DFT results

r2SCAN+D3(BJ) gives ordered SnS0.5Te1.5 (Cm, No. 8) an average distance from the Sn site to its first coordination shell of 2.444 Å.
PBEsol predicts that Cl2La2OS3Sn2 (Pm, No. 6) has an average distance from the Sn site to its first coordination shell of 2.680 Å.
r2SCAN predicts that CGeSn4 (Cm, No. 8) has an average distance from the Sn site to its first coordination shell of 2.635 Å.